TaGaAl2 (#139) by r2SCAN → occupation n_5d per Ta atom 4.5, mean energy of the filled tantalum 5d states measured from the Fermi level -2.57 eV, occupation n_4s per Ga atom 1.1, mean energy of the filled gallium 4s states measured from the Fermi level -7.05 eV, occupation n_4p per Ga atom 2.1, mean energy of the filled gallium 4p states measured from the Fermi level -4.57 eV
ordered Hf0.75Zr0.125Ti0.125 (#38) by r2SCAN → occupation n_5d per Hf atom 3.1, mean energy of the filled hafnium 5d states measured from the Fermi level -1.76 eV, occupation n_4d per Zr atom 3.1, mean energy of the filled zirconium 4d states measured from the Fermi level -1.72 eV, occupation n_3d per Ti atom 2.8, mean energy of the filled titanium 3d states measured from the Fermi level -1.33 eV
AgPbInF6 (#102) by r2SCAN → occupation n_5s per In atom 0.4, occupied In 5s band centre relative to the VBM -6.25 eV, occupation n_5p per In atom 0.5, occupied In 5p band centre relative to the VBM -4.70 eV, occupation n_2p per F atom 5.6, occupied F 2p band centre relative to the VBM -3.80 eV
Mn4Nb2O9 (#9) by r2SCAN+U → occupation n_3d per Mn atom 5.2, occupied Mn 3d band centre relative to the VBM -2.43 eV, occupation n_4d per Nb atom 2.6, occupied Nb 4d band centre relative to the VBM -5.08 eV, occupation n_2p per O atom 5.0, occupied O 2p band centre relative to the VBM -3.81 eV
Co2TaTe6 (#12) by r2SCAN+rVV10 → occupation n_5p per Te atom 4.2, mean energy of the filled tellurium 5p states measured from the Fermi level -3.40 eV
HfZrTiAg (#99) by r2SCAN → occupation n_4d per Ag atom 9.7, mean energy of the filled silver 4d states measured from the Fermi level -5.40 eV
Ba2LaAlSe5 (Cmc21) by r2SCAN+rVV10 → occupation n_4p per Se atom 5.0, occupied Se 4p band centre relative to the VBM -1.44 eV
MgAg2Zn3 (Fmmm) by r2SCAN → occupation n_4d per Ag atom 9.9, mean energy of the filled silver 4d states measured from the Fermi level -5.48 eV, occupation n_3d per Zn atom 10, mean energy of the filled zinc 3d states measured from the Fermi level -8.03 eV
K6Si2O7 (P21/c) by r2SCAN → occupation n_3p per K atom 5.9, occupied K 3p band centre relative to the VBM -12.26 eV, occupation n_3p per Si atom 0.9, occupied Si 3p band centre relative to the VBM -3.18 eV, occupation n_2p per O atom 5.2, occupied O 2p band centre relative to the VBM -1.68 eV
Sc2Ni3Pd3 (Pmmm) by r2SCAN → occupation n_3d per Sc atom 1.9, mean energy of the filled scandium 3d states measured from the Fermi level -2.57 eV, occupation n_3d per Ni atom 8.9, mean energy of the filled nickel 3d states measured from the Fermi level -1.50 eV, occupation n_4d per Pd atom 9.3, mean energy of the filled palladium 4d states measured from the Fermi level -3.38 eV
Ce2UOs3 (#166) by r2SCAN → occupation n_5f per U atom 2.9, mean energy of the filled uranium 5f states measured from the Fermi level -1.94 eV, occupation n_5d per Os atom 6.7, mean energy of the filled osmium 5d states measured from the Fermi level -2.82 eV
Ce6SbS12 (R-3) by r2SCAN+rVV10 → occupation n_3p per S atom 4.6, mean energy of the filled sulfur 3p states measured from the Fermi level -2.73 eV
GdCuO2 (P63/mmc) by r2SCAN → occupation n_2p per O atom 5.0, occupied O 2p band centre relative to the VBM -3.50 eV
SrNi4GeP2 (#123) by r2SCAN → occupation n_3d per Ni atom 8.9, mean energy of the filled nickel 3d states measured from the Fermi level -2.36 eV, occupation n_4s per Ge atom 1.5, mean energy of the filled germanium 4s states measured from the Fermi level -9.77 eV, occupation n_4p per Ge atom 3.1, mean energy of the filled germanium 4p states measured from the Fermi level -4.30 eV
BaMgZn (#12) by r2SCAN → occupation n_5p per Ba atom 6.0, mean energy of the filled barium 5p states measured from the Fermi level -14.20 eV, occupation n_3d per Zn atom 10, mean energy of the filled zinc 3d states measured from the Fermi level -7.36 eV
ScIn2Se4 (#166) by r2SCAN+rVV10 → occupation n_3d per Sc atom 1.7, mean energy of the filled scandium 3d states measured from the Fermi level -3.48 eV, occupation n_5s per In atom 1.1, mean energy of the filled indium 5s states measured from the Fermi level -7.18 eV, occupation n_5p per In atom 1.5, occupation n_4p per Se atom 4.6
BaSr2Hf2O7 (#139) by r2SCAN → occupation n_5p per Ba atom 5.9, occupied Ba 5p band centre relative to the VBM -10.70 eV, occupation n_5d per Hf atom 1.8, occupied Hf 5d band centre relative to the VBM -2.81 eV, occupation n_2p per O atom 5.1, occupied O 2p band centre relative to the VBM -1.67 eV
TlAtBr4 (#15) by r2SCAN+rVV10 → occupation n_6s per Tl atom 1.2, occupied Tl 6s band centre relative to the VBM -6.18 eV, occupation n_6p per Tl atom 1.4, occupation n_6p per At atom 4.7, occupied At 6p band centre relative to the VBM -1.25 eV, occupation n_4p per Br atom 5.2
K5AlW6O22 (#5) by r2SCAN → occupation n_2p per O atom 4.9, occupied O 2p band centre relative to the VBM -2.09 eV
ZrSnS2 (R-3m) by r2SCAN → occupation n_4d per Zr atom 2.9, occupation n_5s per Sn atom 1.8, mean energy of the filled tin 5s states measured from the Fermi level -6.50 eV, occupation n_5p per Sn atom 2.0, mean energy of the filled tin 5p states measured from the Fermi level -2.96 eV, occupation n_3p per S atom 4.6
V5Mn4Co (#123) by r2SCAN → occupation n_3d per V atom 3.9, mean energy of the filled vanadium 3d states measured from the Fermi level -2.06 eV, occupation n_3d per Mn atom 5.8, mean energy of the filled manganese 3d states measured from the Fermi level -2.55 eV, occupation n_3d per Co atom 7.8, mean energy of the filled cobalt 3d states measured from the Fermi level -2.51 eV
PdPt7Bi2As2 (#139) by r2SCAN → occupation n_6p per Bi atom 3.0, mean energy of the filled bismuth 6p states measured from the Fermi level -3.55 eV, occupation n_4s per As atom 1.7, mean energy of the filled arsenic 4s states measured from the Fermi level -11.89 eV, occupation n_4p per As atom 3.3, mean energy of the filled arsenic 4p states measured from the Fermi level -4.67 eV
TlCaCeBr6 (#163) by r2SCAN+U → occupation n_4p per Br atom 5.5, occupied Br 4p band centre relative to the VBM -2.29 eV
LaAgOS (#129) by r2SCAN → occupation n_4d per Ag atom 9.8, occupied Ag 4d band centre relative to the VBM -3.59 eV, occupation n_5d per La atom 1.2, occupied La 5d band centre relative to the VBM -3.09 eV, occupation n_4f per La atom 0.2, occupied La 4f band centre relative to the VBM -2.21 eV
LiBaScS3 (#63) by r2SCAN → occupation n_5p per Ba atom 6.0, occupied Ba 5p band centre relative to the VBM -12.12 eV, occupation n_3d per Sc atom 1.6, occupation n_3p per S atom 5.1, occupied S 3p band centre relative to the VBM -1.83 eV
HfMn5Al7 (#44) by r2SCAN → occupation n_5d per Hf atom 3.1, mean energy of the filled hafnium 5d states measured from the Fermi level -2.27 eV, occupation n_3d per Mn atom 5.9, mean energy of the filled manganese 3d states measured from the Fermi level -2.25 eV, occupation n_3p per Al atom 2.3, mean energy of the filled aluminum 3p states measured from the Fermi level -3.62 eV
Y2IrAl (#11) by r2SCAN → occupation n_4d per Y atom 2.0, mean energy of the filled yttrium 4d states measured from the Fermi level -2.02 eV, occupation n_5d per Ir atom 8.1, mean energy of the filled iridium 5d states measured from the Fermi level -2.74 eV, occupation n_3p per Al atom 2.3, mean energy of the filled aluminum 3p states measured from the Fermi level -2.22 eV
EuLu2Se4 (#62) by r2SCAN+rVV10 → occupation n_4p per Se atom 4.7, occupied Se 4p band centre relative to the VBM -3.64 eV
C6H6Br2Cl2CuN4 (#14) by r2SCAN+rVV10 → occupation n_1s per H atom 0.6, occupied H 1s band centre relative to the VBM -7.35 eV, occupation n_4p per Br atom 5.0, occupied Br 4p band centre relative to the VBM -2.68 eV, occupation n_3p per Cl atom 5.6, occupied Cl 3p band centre relative to the VBM -1.87 eV
Ca2B8O15 (P-1) by r2SCAN → occupation n_2p per B atom 1.1, occupied B 2p band centre relative to the VBM -5.38 eV, occupation n_2p per O atom 4.9, occupied O 2p band centre relative to the VBM -3.24 eV
Cs2LiNp3S8 (#1) by r2SCAN+rVV10 → occupation n_5p per Cs atom 6.0, occupied Cs 5p band centre relative to the VBM -8.07 eV, occupation n_6d per Np atom 2.4, occupation n_5f per Np atom 3.9, occupied Np 5f band centre relative to the VBM -0.89 eV, occupation n_3p per S atom 4.6
1T-SiTe2 by r2SCAN+rVV10 → occupation n_3p per Si atom 2.6, occupation n_5s per Te atom 1.8, mean energy of the filled tellurium 5s states measured from the Fermi level -10.91 eV, occupation n_5p per Te atom 4.1, mean energy of the filled tellurium 5p states measured from the Fermi level -2.65 eV